{"compound": "Nb2Mo2Mn8InAlSn2", "space_group": "P4/mmm", "method": "r2SCAN+rVV10", "net magnetic moment μ [μ_B/atom]": 1.37}
{"compound": "Mg2Fe2SnRu2O12", "space_group": "C2/m", "method": "r²SCAN", "maximum atomic magnetic moment μ_max [μB]": 3.65, "magnetisation μ_0M [T]": 0.00, "min(E_non-FM) − E_FM [meV per magnetic atom]": -149}
{"compound": "CaBe2N2", "space_group": "I4/mcm", "method": "r²SCAN", "net magnetic moment μ [μ_B/atom]": 0.00}
{"compound": "Na2MgSc2Te5", "space_group": "P3m1", "method": "r2SCAN+rVV10", "shear modulus [GPa]": 20, "modulus of elasticity [GPa]": 50}
{"compound": "K2NaSbCl6", "space_group": "P21/c", "system": "(11-1) surface", "method": "r²SCAN", "surface energy per unit area [J/m2]": 0.22}
{"compound": "ScHfPt6", "space_group": "Fm-3m", "method": "r²SCAN", "net magnetic moment μ [μ_B/atom]": 0.00}
{"compound": "AlSi3N5", "space_group": "P21/m", "method": "r²SCAN", "ρ [g/cm³]": 3.13, "signed distance to the hull of all other phases (positive above) [meV atom⁻¹]": 55, "cohesion energy [eV/atom]": 5.92}
{"compound": "Ni3BiN", "space_group": "Cmcm", "method": "r2SCAN+rVV10", "remark": "the magnetic order is undecided", "maximum atomic magnetic moment μ_max [μB]": 0.16, "magnetisation μ_0M [T]": 0.03, "magnitude of the spin polarization at the Fermi level [%]": 27, "min(E_non-FM) − E_FM [meV per magnetic atom]": 2}
{"compound": "Ca2Cu5Co4AuGe4O24", "space_group": "P222", "method": "HSE06", "calculated band gap [eV]": 1.72}
{"compound": "Cs4Ca10BrClF22", "space_group": "Amm2", "system": "without spin polarization", "method": "r²SCAN", "volume per atom [Å³/atom]": 17.7}
{"compound": "Sn5Te4", "space_group": "C2", "method": "r2SCAN+rVV10", "ρ [g/cm³]": 6.38, "signed distance to the hull of all other phases (positive above) [meV atom⁻¹]": 13, "cohesion energy [eV/atom]": 3.28, "total density of states (TDOS) at E_F [per eV per atom]": 0.04}
{"compound": "RhB", "space_group": "I41md", "system": "(112) surface", "method": "r²SCAN", "surface energy per unit area [J/m2]": 1.74}